Calculated properties

Q: What does DFT-PBEsol give for tetragonal RbMgP (space group P4/nmm, No. 129)?
A: The E_f is -0.64 eV atom⁻¹.

Q: What does hybrid DFT (HSE06) give for orthorhombic Ti₃CuB₄ (space group Pmmm, No. 47) (remark: doubtful: it includes the strain energy of another functional's geometry)?
A: The E_f is -0.87 eV atom⁻¹.

Q: What does hybrid DFT (HSE06) give for tetragonal RbAuC₂ (space group P4₂/mmc, No. 131)?
A: The E_f is 0.16 eV atom⁻¹.

Task: estimate the mBEEF result for K2NaInI4 (space group P2/m).
Answer: E_f -1.40 eV atom⁻¹

Task: estimate the AM05 result for tetragonal SrMgRh₂N₂ (space group P4/mmm, No. 123) (remark: doubtful: it includes the strain energy of another functional's geometry).
Answer: E_f -0.22 eV atom⁻¹

Q: What does revTPSS give for tetragonal MgBeGe₂As₄ (space group I-4, No. 82) (remark: doubtful: it includes the strain energy of another functional's geometry)?
A: The E_f is -0.20 eV atom⁻¹.

Q: What does MACE-MPA-0 (machine-learned potential) give for tetragonal WPtAg (space group P4/nmm, No. 129)?
A: The E_f is -0.11 eV atom⁻¹.

Q: What does DFT (r2SCAN) give for tetragonal Ti₃TaRu₄ (space group P4/mmm, No. 123)?
A: The E_f is -0.74 eV atom⁻¹.

Q: What does DFT (r2SCAN) give for orthorhombic Sr₂Li₂AsPO₈ (space group Amm2, No. 38)?
A: The E_f is -2.54 eV atom⁻¹.

Task: estimate the PET-OMat-S (machine-learned potential) result for cubic CaMgAgLa (space group F-43m, No. 216).
Answer: E_f -0.17 eV atom⁻¹

Task: estimate the DFT (r2SCAN) result for rhombohedral YAlPAs (space group R3m, No. 160).
Answer: E_f -0.91 eV atom⁻¹

Task: estimate the vdW-DF-cx result for rhombohedral zinc indium selenide (space group R3m, No. 160).
Answer: E_f -0.51 eV atom⁻¹